Calculated properties

1. Sc4PdNi2Zn (R-3m): DFT (PBEsol) density of states N(E) averaged over approximately E_F ± 0.4 eV 0.747 states/eV per atom
2. HfW2C2 (R-3m, #166), neutral tungsten antisite on the hafnium site, 35-atom host supercell: DFT (PBEsol) density of states N(E) averaged over approximately E_F ± 0.4 eV 0.432 states/eV per atom
3. ditungsten boride (I4/mcm, #140), nickel-for-tungsten substitution, 1 out of 16: DFT (PBEsol) density of states N(E) averaged over approximately E_F ± 0.4 eV 0.488 states/eV per atom
4. TaNbW6 (Cmmm), neutral C interstitial, 32-atom cell: r2SCAN meta-GGA density of states N(E) averaged over approximately E_F ± 0.4 eV 0.393 states/eV per atom
5. C15 TiCr2, tin-for-titanium substitution, 1 out of 8: r2SCAN+SOC density of states N(E) averaged over approximately E_F ± 0.4 eV 0.655 states/eV per atom
6. Sc6As2S (C2/m, #12): HSE06 hybrid DFT density of states N(E) averaged over approximately E_F ± 0.4 eV 0.608 states/eV per atom
7. Ti3TaAl2C2 (P3m1, #156), niobium-for-titanium substitution (site 2 of 3), 1 out of 12: r2SCAN meta-GGA density of states N(E) averaged over approximately E_F ± 0.4 eV 0.339 states/eV per atom
8. In2AlPAs2 (P-3m1, #164), neutral phosphorus self-interstitial, 24-atom host supercell: HSE06 hybrid DFT density of states N(E) averaged over approximately E_F ± 0.4 eV 0.188 states/eV per atom
9. Zr3MoRh2 (P4/mmm, #123), neutral rhodium vacancy defect, 24-atom host supercell: MS-PBEl density of states N(E) averaged over approximately E_F ± 0.4 eV 0.775 states/eV per atom
10. Mo2RuNiSi2 (R3m, #160), neutral silicon vacancy defect (10-fold site), 24-atom host supercell: HSE06 hybrid DFT density of states N(E) averaged over approximately E_F ± 0.4 eV 0.398 states/eV per atom, spin polarization near E_F 56.59 %, total spin moment per cell 3.946 Bohr magnetons, maximum spin magnetic moment on a single atom 0.915 Bohr magnetons
11. Ca2BiO4 (I41/amd, #141), antimony-for-bismuth substitution, 1 out of 4: HSE06 hybrid DFT density of states N(E) averaged over approximately E_F ± 0.4 eV 0.188 states/eV per atom
12. La4Ge2As (I-42d, #122), gallium-for-germanium substitution, 1 out of 8: WC density of states N(E) averaged over approximately E_F ± 0.4 eV 0.757 states/eV per atom
13. Co7Pd (P-6m2, #187): r2SCAN meta-GGA density of states N(E) averaged over approximately E_F ± 0.4 eV 0.776 states/eV per atom, spin polarization near E_F -68.22 %, maximum spin magnetic moment on a single atom 1.965 Bohr magnetons
14. HfV3O8 (Cm, #8): r2SCAN meta-GGA density of states N(E) averaged over approximately E_F ± 0.4 eV 0.234 states/eV per atom, spin polarization near E_F 99.88 %, maximum spin magnetic moment on a single atom 1.104 Bohr magnetons
15. MgPd4Zn2Ga (P4/mmm, #123), neutral gallium antisite on the zinc site (next to 4 Mg and 8 Pd), 32-atom host supercell: HSE06 hybrid DFT density of states N(E) averaged over approximately E_F ± 0.4 eV 0.255 states/eV per atom
16. Ta2Ru5Co (P4/mmm): DFT (PBEsol) density of states N(E) averaged over approximately E_F ± 0.4 eV 1.131 states/eV per atom